optB88-vdW//rev-vdW-DF2 predicts that the surface reaction CH3NCH_ads → CH3NC_ads + H_ads on single-crystal Mo(321) (remark: not checked against measurements) has a reaction energy (each species adsorbed separately) of -0.44 eV.

r2SCAN+rVV10 on rev-vdW-DF2 geometries gives an ordered monolayer of the sulfonic acid C10H5F17O3S (R-SO3H → RSO3* + H*, R = 1H,1H,2H,2H-perfluorodecyl, H* on a surface anion) on bare m-HfO2(-111) surface (packing density 3.44 molecules/nm², 3 per supercell) (remark: this kind of calculation missed its lab check; such changes were mostly too negative) a change in work function on coating (the step in the vacuum level, with no band bending) of 0.49 eV.

r2SCAN on r2SCAN+rVV10 geometries predicts that a surface Ir atom (bonded to 9 Ir, and to C of the adsorbate; 0.1 Å above the adsorbate-free surface's top heavy atom) beside intact adsorbed acetylacetone (enol) on pristine Ir(111) (θ = 0.98 nm⁻²) has a Bader charge of Ir (ground state) of 0.02 e and a Bader charge of Ir (with the core hole, counting its charge) of -0.14 e.

LDA gives wurtzite-type GaN with boron substituted on 4.17% of the cation sites ((0001) layer biaxially strained by -1%, one Ga46B2N48 quasirandom cell, no configurational averaging) (remark: not checked against measurements) a static permittivity perpendicular to c (at fixed strain) of 9.52 and a static permittivity along c (at fixed strain) of 10.65.

r2SCAN+rVV10 predicts that a free-standing (111) slab of nonpolar orthorhombic (Pbcn) ZrO2 with 4 cation layers (indices in the a, b, c = 5.0, 5.6, 5.2 Å setting, adsorbate-free) (remark: not checked against measurements; the Pbcn crystal isn't quite a minimum; it may have no barrier to the lower form; only metastable) has a surface energy (mean of both faces) of 1.5 J/m2, an energy relative to the bulk monoclinic (P21/c) phase of 719.7 meV per cation, an energy above the lowest structure found for this film of 82 meV per cation and a magnitude of the difference between its faces' vacuum levels of 0.00 eV.

r2SCAN ΔSCF predicts that a-In-Ga-O (cation ratio In:Ga = 3:1) (defect-free, melt-quenched sample 4) (remark: such values missed their lab check; a learned potential made the glass) has a change in the mean binding-energy difference O 1s less In 3d (relative to crystalline In2O3) of -0.02 eV and a change in the mean binding-energy difference O 1s less Ga 2p (relative to crystalline β-Ga2O3) of -0.34 eV.

RPBE//rev-vdW-DF2 predicts that SiI2OC(CH3)(CHC(CH3)(O))(ads) → SiIOC(CH3)(CHC(CH3)(O))(ads) + I(ads) on CoSi(100) (Co/Si-terminated) (remark: not checked against measurements; an adsorbate has partly split; close to its periodic image, so may depend on the cell's size) has a reaction energy (each species adsorbed separately) of -0.21 eV.

r2SCAN+rVV10 predicts that wurtzite-type ZnO with calcium substituted on 8.33% of the cation sites ((0001) layer biaxially strained by -1%, one Zn44Ca4O48 quasirandom cell, no configurational averaging) (remark: not checked against measurements) has a longitudinal sound speed along c at open circuit of 6.44 km/s.

ωB97M-V/SMD//B3LYP-D4 gives the second transition state in the aqueous cleavage of the Si-O bond of Si(OSiH3)2(NH2)-OSiH3 (a cluster model of silicon oxynitride) by acid hydrolysis with H3O⁺ (3 further explicit waters, etchant at 1 mol/L, associative path; at this point: H transfer) a Si-O Wiberg bond order (bond to the leaving group) of 0.71, an intrinsic atomic orbital charge on the central Si of 1.87 e and an intrinsic atomic orbital charge on the leaving O of -1.01 e.

HSE06 gives a substitutional copper atom in diamond (C) (charge -1, spin 1, about C2v symmetry, nucleus: C with 4 C at 1.54 to 1.56 Å, 2.86 Å from the atom with the most spin, mean of 2 alike) an isotropic ¹³C hyperfine coupling a of 5.20 MHz, an axial ¹³C hyperfine coupling b (A∥ = a + 2b) of 0.63 MHz, a net spin on the atom (in its Voronoi cell) of 0.008 electrons, a net s spin on the atom (in its PAW sphere) of 0.001 electrons and a net p spin on the atom (in its PAW sphere) of 0.004 electrons.

transition-state theory on rev-vdW-DF2//r2SCAN+rVV10 predicts that tricarbonyl(trimethylenemethane)ruthenium adsorbed on a full inhibitor layer of trichloro(propyl)silane (bound by Si(nPr)Cl3 + H* → SiC3H7Cl2* + HCl; 2.6 per nm²) on a-Si3N4 with 4.3 NH2/nm² and 4.3 NH/nm² (in-plane cell area 1.16 nm²) (remark: not checked against measurements; one patch of a glass that a learned potential made; the slab has a lower form; with estimated vibrations) has a log10 of the rate constant of molecular desorption in s⁻¹ (150 °C) of 12.3.

PBE0-D3(BJ)/SMD//B3LYP-D4 predicts that the aqueous cleavage of the Ga-O bond of [Ga(OH)3-OSi(OH)3]⁻ (a cluster model of a silicate of Ga) by HF2⁻ (3 further explicit waters, etchant at 1 mol/L, a path on which the metal first binds the new group) (remark: this method missed its lab check; continuum solvation is poor at so high a charge; the metal has fewer neighbors than in many solids, so may react far more easily than its film; the metal may hold too few waters; ωB97M-V's barriers on metals are below measured ones; forms with a further bridge, which can be much lower, were left out) has a Gibbs energy barrier at 25 °C (largest rise from the reactants or any minimum reached first) of 43.3 kJ/mol and a log10 of the Eyring rate per bond in s⁻¹ (25 °C, 1 mol/L of etchant) of 5.2.

HISS gives a C dangling bond (backed by three Si) with added H near the interface of SiO2 on the polar faces of 4H-SiC (0.9 Å into the 4H-SiC from interface 2, the C face, (000-1), of 4H-SiC against SiO2) (remark: one site in one model; a lower structure may be missing; the same calculation in HSE06 missed its lab check) a passivation reaction energy (negative if exothermic) exchanging atoms with H2 molecules (Fermi level at mid-gap of 4H-SiC) of -2.11 eV.

LDA gives Sr-doped tetragonal (P42/nmc) HfO2 with Sr on 3.12% of cation sites and compensating vacancies on 1.56% of O sites (lattice-matched to the polar phase's (111) plane under +2% biaxial strain, own minimum-energy orientation, cation disorder from a single Hf31SrO63 SQS) (remark: not checked against measurements; the tetragonal cell is distorted, and is tetragonal only on average) a mean optical permittivity of 5.08.

DD-PBE0 on r2SCAN+rVV10 geometries gives orthorhombic perovskite CaHfO3 a calculated band gap of 6.7 eV.

r2SCAN gives an O atom (bonded to 1 In, 1 Ga and 1 Zn; 4.00 Å from the defect) at interstitial H (charge -1; as a hydroxyl; nearest metals Ga at 2.4 Å, Zn at 2.6 Å, In at 2.8 Å, Ga at 3.1 Å and Zn at 3.3 Å) in InGaZnO4 in the amorphous state (remark: such values missed their lab check; a learned potential made the glass; metals trap two of the electrons, and in HSE06 such forms are almost never as stable as charge +1; includes a lasting rearrangement of the glass) a quadrupole coupling C_Q of ¹⁷O of 4.57 MHz and a field-gradient asymmetry η of 0.57.

HSE06 (relaxed in HSE06) predicts that nitrogen substituting for oxygen in amorphous indium gallium zinc oxide (In:Ga:Zn = 2:1:1) (site-averaged value) (remark: a learned potential made the glass; not checked against measurements, and a related check on crystals missed) has an effective correlation energy U of -0.09 eV.

transition-state theory on RPBE//r2SCAN+rVV10 gives the etch step *In + *PH + HF(g) + NH3(g) → *In-F + *PH-H + NH3(g) (HF splitting its H-F bond over In and PH, with NH3 as the proton's relay) on InP(100)-(2×2), ending in P dimers with one H each (1.39 nm² slab cell) (remark: not checked against measurements) a log10 of the rate constant of crossing the barrier in s⁻¹ (from the adsorbed state, 25 °C) of -0.7, a log10 of the rate constant of crossing the barrier in s⁻¹ (from the adsorbed state, 250 °C) of 4.9 and a log10 of the rate constant of crossing the barrier in s⁻¹ (from the adsorbed state, 600 °C) of 7.9.

r2SCAN+rVV10 predicts that polar Pca2₁ Hf0.5Zr0.5O2 containing Gd on 6.25% of cation sites together with compensating O-site vacancies on 1.56% of O sites (lattice-matched to the polar phase's (111) plane under -1% biaxial strain, own minimum-energy orientation, cation disorder from a single Hf15Zr15Gd2O63 SQS) (remark: not checked against measurements) has a shortest edge of the pseudocubic cell of 5.043 Å, a middle edge of the pseudocubic cell of 5.087 Å and a longest edge of the pseudocubic cell of 5.240 Å.

ωB97M-V/SMD//B3LYP-D4 gives the intermediate in the aqueous oxidation of the Si-As bond of SiH2(OH)-AsH2 (a cluster model of arsenic-doped silicon) by H2O2 (3 further explicit waters, etchant at 1 mol/L, multistep oxidation; at this point: adduct) a Si-As Wiberg bond order (bond to the leaving group) of 0.76, an intrinsic atomic orbital charge on the central Si of 1.05 e and an intrinsic atomic orbital charge on the leaving As of -0.28 e.

RPBE//r2SCAN+rVV10 gives the reaction F(g) → F(surface) on initially bare Si0.5Ge0.5(100), with buckled dimers (p(2×2)), after adsorbing 9.8 F per nm² (1.23 nm² slab cell) (remark: r2SCAN+rVV10 missed its lab check on metals; a rebuilt layer, which a real surface needn't reach; one random arrangement of the alloy) a mean reaction energy (from zero up to this coverage) of -5.02 eV.

r2SCAN+rVV10 predicts that a C atom (in C8H10O2Ru; bonded to 3 H and C; one of 2 alike) of the adsorbed product of the step Ru(dmbd)(CO)3 → Ru(dmbd)(CO)2* + CO* (dmbd = 2,3-dimethylbutadiene) on pristine Pt(111) (θ = 0.94 nm⁻²) (remark: the program warned about the relaxation's electronic state; the product may have lower forms) has a shortest bond length C-H of 1.09 Å, a longest bond length C-H of 1.10 Å, a bond length C-C of 1.49 Å and a height above the adsorbate-free surface's top heavy atom of 3.3 Å.

ωB97M-V/SMD//B3LYP-D4 with no outer waters gives C2H5NO2 in an aqueous medium (singlet, protonated at amine N; ligand, in any protonation state: glycinate) an intrinsic atomic orbital charge on the most negative donor atom of -0.76 e and an intrinsic atomic orbital charge on the most positive H of 0.390 e.

LAK with a full core hole on r2SCAN geometries gives an O atom (of a hydroxyl; neighbours Zn at 2.10 Å (which has 4 O), In at 2.28 Å (5 O), In at 2.36 Å (6 O); H at 0.998 Å; 1.0 Å from the defect) at interstitial H (charge +1; as a hydroxyl; nearest metals Zn at 2.5 Å, In at 2.6 Å, In at 2.7 Å, In at 3.1 Å and Ga at 3.2 Å) in a-InGaZnO (In:Ga:Zn = 5:1:6) (remark: such values missed their lab check; a learned potential made the glass) a shift of the onset of the O K-edge absorption (relative to the same atom without the defect) of 1.88 eV and a shift of the centroid of the O K-edge absorption (relative to the same atom without the defect) of 0.75 eV.

PBEsol predicts that the band of the antisymmetric deformation of CH3 bonded to N (the higher in wavenumber of 2 such; 3 modes per cell) at the reacting site after the step Si-H* + Hf(NEtMe)4 → Si-Hf(NEtMe)3* + HNEtMe on H-terminated Si(111) (one H per surface Si atom) (1.2 nm² per periodic cell) (remark: the product may have lower forms) has a harmonic wavenumber (intensity-weighted mean) of 1432 cm-1.

r2SCAN-D4//ωB97X-D3(BJ) predicts that the gas-phase ion-pair formation e⁻ + Pt(acac)2 → Pt(acac)⁺ + acac⁻ + e⁻ (acac: acetylacetonato) (remark: not checked against measurements) has a thermochemical threshold energy at 0 K of 9.15 eV.

r2SCAN+SOC + Boltzmann transport with a constant mean free path predicts that SrNi3Ge2 (space group P63/mmc) (r2SCAN structure) (remark: the same calculation in r2SCAN missed its lab check; so anisotropic that a polycrystal's value can lie far from the mean) has an apparent carrier density from the size of the mean Hall coefficient at 295 K of 1.63 ×10²² cm⁻³ and a Hall mobility at 295 K per nm of mean free path of 2.88 cm²/(V s).

r2SCAN on r2SCAN+rVV10 geometries predicts that a surface Ru atom (bonded to 6 Al and 4 Ru, and to Cl of the adsorbate; level with the adsorbate-free surface's top heavy atom; one of 2 alike) beside reacted HfCl4 (split into Cl3Hf (on Al and Ru) and Cl (on Al and Ru)) on clean RuAl(110) slab (θ = 1.00 nm⁻²) (remark: other products may be lower) has a Bader charge of Ru (ground state) of -1.55 e and a Bader charge of Ru (with the core hole, counting its charge) of -1.42 e.

r2SCAN+rVV10 predicts that one Ta atom on free-standing single-layer 1H-MoS2 with 3 vacant S columns around one ring (in the ground-state configuration) has a distance from the sheet's mid-plane of 0.46 Å, a Bader charge of Ta of 1.07 e, a Hirshfeld moment of Ta of 0.09 μB, a net spin moment of 1 μB, a shortest Ta-S distance of 2.39 Å and a shortest Ta-Mo distance of 2.54 Å.

scalar-relativistic r2SCAN gives a pair of neutral Co and Ta atoms in vacuum (pair potential normalized to the Coulomb repulsion of the bare nuclei, lowest electronic state obtained) (remark: not checked against measurements) a screening function (0.7 Å apart) of 0.0170, a screening function (0.8 Å apart) of 0.0107 and a screening function (0.9 Å apart) of 0.00680.

r2SCAN-D4/SMD//B3LYP-D4 gives the cleavage of the Ge–Si bond by HF in water for the GeH2(OH)-SiH3 cluster model of SiGe (3 extra explicit H2O, [etchant] = 1 M, direct route, no adduct) (remark: this method missed its lab check; the change with temperature is unreliable; ωB97M-V's barriers for Ge and SiGe are far above those from measured etch rates) a log10 of the Eyring rate per bond in s⁻¹ (80 °C, 1 mol/L of etchant) of -9.3.

r2SCAN gives interstitial N2 in a-InGaZnO with In:Ga:Zn = 2:1:2 (site beside a cavity, molecular N2 when q = 0, metal-bonded through only one N, N–Zn bond length 2.34 Å, n-type limit with E_F at the CBM, vs. N2 gas) (remark: a learned potential made the glass; not checked against measurements; without dispersion; one site in one model) a formation energy (charge 0) of 1.29 eV.